Computed values

We ran PBEsol on rescaled r²SCAN geometries on the C_i–P_Ru defect pair in hexagonal Ru [P63/mmc] (96-site supercell, pair distance 1.74 Å, no shared host neighbors, C coordinated to 4 Ru) (remark: not checked against measurements; the interaction reaches far, so further shells and periodic images may matter) and found that its E_b (positive if bound) is 0.313 eV.
When the reaction ScCp3* → Sc(cyclo[CCHCHCHCH])Cp2* + H* on Al/Sc-terminated Al3Sc(111) precovered with 6.9 CH3 per nm² (2.03 nm² cell) is calculated with RPBE//rev-vdW-DF2 (remark: the surface itself rearranges; the layer rearranges into a higher form than its reference, and a lower one may exist; the reactant is unbound in this method, so this means little), the energy barrier for the surface reaction from the adsorbed initial state is 2.34 eV.
We ran r2SCAN on an O atom (neighbours In at 2.03 Å (which has 6 O), In at 2.03 Å (6 O), In at 2.10 Å (6 O); 3.63 Å from the defect) at an O vacancy holding one H (charge -1; as H on metal; the missing O was bonded to 3 In; nearest metals In at 1.8 Å, In at 2.1 Å, In at 2.4 Å, In at 3.4 Å and In at 3.6 Å) in amorphous In-Zn oxide (In:Zn = 5:1) (remark: not checked against measurements; a learned potential made the glass; it may ionize in a larger cell; metals trap two of the electrons, and in HSE06 such forms are almost never as stable as charge +1; without the cell's charged background, about 0.2 eV higher per unit of positive charge; with the core hole its sign may differ) and found that its O 1s binding energy shift in the initial-state approximation, relative to the O mean in the pristine film is -0.58 eV and its O 1s binding energy shift without final-state effects, relative to the same atom in the absence of the defect is -0.54 eV.
We ran r²SCAN molecular dynamics on the recoil ejection of Br from the surface of bare amorphous InGaZnO4 plus 1.7 HBr/nm² (1.16 nm² slab at 0 K, Br launched along the outward normal from 0.52 Å below the top atom, 1 bond to substrate Ga) (remark: not checked against measurements; a learned potential made the glass) and found that its E_th for recoil ejection is 4.86 eV and its threshold recoil energy / frozen-atom removal energy is 1.23.
We ran r²SCAN on HSE06 geometries on the Ag_Zr defect in monoclinic ZrO2 (charge 0, spin 1/2, about C1 symmetry, nucleus: Zr with 7 O at 2.08 to 2.18 Å, 2.08 Å from the atom with the most spin) (remark: a lower, rearranged state exists; the isotropic part is numerically unsure by about 3 MHz; the isotropic part lacks core polarization; in a test radical the isotropic part was over 25% off the all-electron value) and found that its ⁹¹Zr Fermi contact term A_iso is 13.2 MHz.
We ran RPBE at r²SCAN's lattice on the B_Si–Ga_Si pair in 4H-SiC (4H polytype, charge 0, C1 symmetry, local vibrational mode: the highest of 2, mostly of atoms other than the defect's B, in a phonon gap) (remark: its lab check passed, but had no case like this) and found that its harmonic vibrational frequency (96-site supercell, single k-point) is 669 1/cm.
We ran r²SCAN+rVV10 on the band of the Al-C stretch of CH3 bonded to Al (one mode per cell) at the reacting site after the step AlMe3 → AlMe2* + Me* on clean (110) surface of molybdenum (lateral cell size 1.1 nm²) (remark: the product may have lower forms) and found that its mean internuclear distance r of the bonds taking part in the stretch is 1.960 angstrom and its bond-parallel Cartesian force constant k_∥ between the two bonded atoms is 11.0 eV/Å².
We ran ωB97X-D3(BJ) on the activated complex through which SiBr4 and TiCl4 exchange ligands in the gas phase to form SiBr3Cl and TiBrCl3 (singlet reaction channel) and found that its forming Ti–Br bond length is 2.53 angstrom and its BO_Mayer(Ti–Br) of the forming bond is 0.71.
When an O atom (bonded to 3 Ga; 3.17 Å from the defect) at interstitial H (charge +1; as a hydroxyl; nearest metals Ga at 2.6 Å, Ga at 2.6 Å, In at 2.7 Å, Zn at 2.8 Å and Ga at 2.8 Å) in amorphous In-Ga-Zn oxide (In:Ga:Zn = 2:3:1) is calculated with LAK on r²SCAN geometries (remark: such values missed their lab check; a learned potential made the glass; includes a lasting rearrangement of the glass), the ¹⁷O NMR quadrupolar coupling parameter C_Q is 5.13 MHz.
We ran LAK on r²SCAN geometries on an O atom (bonded to 2 Ga and 1 Zn; 3.31 Å from the defect) at interstitial H (charge +1; as a hydroxyl; nearest metals Ga at 2.3 Å, Ga at 2.8 Å, Ga at 2.9 Å, Zn at 2.9 Å and Ga at 3.1 Å) in a-GaZnO (Ga:Zn = 5:1) (remark: such values missed their lab check; a learned potential made the glass; the sign means little, as η is near 1) and found that its ¹⁷O NMR quadrupolar coupling parameter C_Q is 5.66 MHz.
We ran LDA on r²SCAN+rVV10 geometries on an orthorhombic (Pca2_1) Hf0.5Zr0.5O2(001) ferroelectric capacitor with Ti-terminated TiN(111) electrodes at zero bias (8 cation planes thick, ordered alloy, rock-salt TiN strained to fit the film, abrupt single-domain model, polarization counted from cubic fluorite, with Mo in place of the metal of the electrode's first plane at its top interface, at the top electrode) (remark: the same calculation in r2SCAN+rVV10 missed its lab check; includes any change in the interface's bonding) and found that its Φ_n(P away from electrode) − Φ_n(P toward electrode) is -0.55 eV.
We ran HSE06 on the P_Ga defect in zinc-blende GaP (μ_tot(q = +2) = 0 μB, μ_tot(q = +1) = 1 μB) (remark: such energies were too low in their lab check) and found that its E_em for electron capture at q = +2 (vertical, if radiative) is 0.86 eV, its vertical defect-to-conduction-band transition energy, initial charge +1 is 1.66 eV, its vertical emission energy for radiative capture of a hole by the defect in charge state +1 is 0.59 eV and its vertical excitation energy from the VBM to the defect level, initial charge state +2 is 1.40 eV.
When a Zn atom (bonded to 5 O; to 4 O without the defect; 3.86 Å from the defect) at an O vacancy (charge 0; the missing O was bonded to 2 In and 2 Zn; nearest metals Zn at 1.5 Å, Zn at 1.6 Å, In at 2.3 Å, In at 2.6 Å and Zn at 2.9 Å) in a-InZnO (In:Zn = 1:2) is calculated with r2SCAN (remark: such values missed their lab check; a learned potential made the glass), the ⁶⁷Zn quadrupole coupling C_Q (eQV_zz/h) is -12.3 MHz and the asymmetry parameter η of the electric field gradient tensor is 0.62.
We ran r²SCAN on r²SCAN+rVV10 geometries on a C atom (in C2H5N; bonded to 2 H and N, and to 2 Co of the surface) of the adsorbed product of the step NMe2* → MeN=CH2* + H* (earlier: NMe2 is adsorbed alone) on clean (0001) surface of cobalt (1.19 nm⁻² coverage) (remark: the product may have lower forms) and found that its ground-state q_Bader(C) is 0.23 e, its QTAIM charge of C in the presence of the core hole, including the hole's charge is -0.79 e and its screening electrons gained by the adsorbate with the core hole (Bader count, which overstates charge transfer) is 0.86.
We ran PBEsol + Kubo-Greenwood on randomly placed Pt atoms on Rh sites in Rh [Fm-3m] (5.8 per 100 lattice sites, atoms at rest, averaged over directions) (remark: the extrapolation to zero broadening is over 20% unsure; may be somewhat high, as the method gives the perfect crystal a resistivity too; spin-orbit coupling, which is left out, would probably raise it) and found that its residual (zero-temperature) resistivity is 1.3 μΩ cm and its ρ_res/c (c = defect concentration) is 0.23 μΩ cm per % of sites.
We ran r²SCAN+rVV10 on r²SCAN geometries on cleavage on the (101) plane of VAl3 [I4/mmm] (D022 structure, cut between atomic planes 0.85 Å apart, with Al outermost on both sides) (remark: not checked against measurements; r2SCAN probably overstates the clean faces' magnetism) and found that its ideal work of separation to form two surfaces relaxed with (1×1) periodicity is 4.59 J m-2, its unrelaxed cleavage energy (total for both faces) is 4.65 J m-2 and its peak cohesive stress in unrelaxed cleavage, approximated by the stress at r2SCAN's peak-stress opening is 28.0 GPa.
When Cd-doped SiGe (F-43m, 6.25% of Ge sites substituted, 1.5×10²¹ cm⁻³) (neutral dopants arranged periodically in an ordered alloy, fixed undoped r2SCAN cell, without spin-orbit interaction) is calculated with LAK on r²SCAN geometries (remark: the same calculation in HSE06 missed its lab check), the computed energy gap change due to doping, between the band edges of host character is -0.366 eV.
We ran r2SCAN on an O atom (bonded to 4 In; 3.68 Å from the defect) at interstitial H (charge +1; as a hydroxyl; nearest metals Zn at 2.4 Å, Zn at 2.5 Å, Zn at 2.5 Å, In at 2.8 Å and Zn at 2.9 Å) in a-InZnO (In:Zn = 2:1) (remark: not checked against measurements; a learned potential made the glass; without the cell's charged background, about 0.2 eV higher per unit of positive charge; with the core hole its sign may differ) and found that its O 1s binding energy shift in the initial-state approximation, relative to the O mean in the pristine film is -0.32 eV and its O 1s binding energy shift without final-state effects, relative to the same atom in the absence of the defect is 0.05 eV.
When germanium impurity atoms dissolved in hexagonal TaN [P-62m] (rich limits from the elemental reference phases or the onset of spontaneous vacancy formation, neglecting secondary compound phases) is calculated with RPBE on r²SCAN geometries (remark: the same calculation in r2SCAN missed its lab check; may not be converged with the cell's size; this route is in doubt), the Q (V_Ta mechanism, equilibrium, Ta-rich, from the most stable site) is 6.16 eV and the N-rich equilibrium activation enthalpy of diffusion via V_Ta, with its most stable site as the zero of energy is 4.20 eV.
When the Ge(OH)2F-GeH3 + H2O2 reaction in water (Ge–Ge bond oxidation, Ge cluster model) (stepwise oxidation mechanism, 3 additional explicit waters, etchant concentration 1 mol/L) is calculated with B3LYP-D4/C-PCM (remark: this method missed its lab check; ωB97M-V's barriers for Ge and SiGe are far above those from measured etch rates), the Gibbs free energy increase at 25 °C between the two points that define the ωB97M-V barrier is 95.4 kJ mol⁻¹.
We ran binary-encounter-Bethe (BEB) theory on G0W0 levels//ωB97X-D3(BJ) on gaseous SbH2Cl (name: chlorodihydridoantimony) (remark: this method missed its lab check) and found that its maximum total ionisation cross section by electron impact is 9.19 Å².
When the etch step (*Ge)2(*GeH)Si(OH) + HF(g) + HF(g) → (*Ge)2SiF(OH) + *GeH2 + HF(g) (HF breaking the Si-Ge dimer bond, with a second HF as the proton's relay) on Si0.5Ge0.5(100) fully covered by OH–Si–Ge–H dimers, with the adsorbates on alternating sides of the row (Si site with initial bond lengths Si-O 1.66 Å and Si-Ge 2.39, 2.39, 2.46 Å, breaking the 2.46 Å bond, 1.22 nm² cell) is calculated with RPBE//r²SCAN+rVV10 (remark: not checked against measurements; one random arrangement of the alloy), the E(slab with both reactants co-adsorbed) − E(slab) − ΣE(isolated molecules) is -0.65 eV, the overall reaction energy (isolated reactants to isolated products) is -0.76 eV, the reaction energy from separated reactants to separated products at the most favorable site found is -0.85 eV, the E(adsorbed products) − E(separated reactants) is -0.96 eV and the desorption energy E_des of the volatile product is 0.20 eV.
We ran r²SCAN+rVV10 on a top Sn atom (originally bonded to 6 F) carrying 2 Me2amd (the surface has 2 F fewer; Me2amd = N,N'-dimethylacetamidinate) on SnF4(001) (lateral cell area of 1.65 nm²) and found that its atoms-in-molecules (AIM) Bader charge of Sn is 2.52 e, its sum of the Bader charges of the ligands is -0.59 e, its outward shift of the Sn atom is 1.77 angstrom, its shortest surface bond of the Sn atom is 2.10 angstrom and its CN of Sn to the surface (remaining bonds, excluding ligands) is 2.
We ran harmonic transition-state theory on rev-vdW-DF2 on CO2(ads) → CO(ads) + O(ads) on tetragonal MoSi2(112) (Si termination, O precoverage 7.3 nm⁻²) (simulation cell of 1.24 nm² in the surface plane) (remark: this method missed its lab check on clean surfaces' barriers; the layer has a lower arrangement that the search missed; the surface itself rearranges; counts from the reactant's rearranged layer; the top may be too high, as its layer is in a higher form than the reactant's; may include a further rebuilding of the surface; any barrier to entering the layer is left out; only an estimate, as no saddle converged) and found that its base-10 logarithm of the reaction probability per incident gas molecule at 300 °C, if not blocked by the layer is -5.3.